Crystal, Space group, Functional, Remark, Result, experiment
YScCu2O4, No. 164, HSE06, -, computed width of the largest electronic gap close to EF 3.757 eV; computed energy of the lowest unoccupied state relative to the highest occupied state 3.757 eV, -
cubic NiO, -, HISS, not the ground state, computed width of the largest electronic gap close to EF 4.169 eV; computed energy of the lowest unoccupied state relative to the highest occupied state 4.169 eV; maximum spin magnetic moment on a single atom 1.782 μB, "band gap = 4.0 eV (NaCl type), ordered moment = 2 μB (rock salt, for Ni)"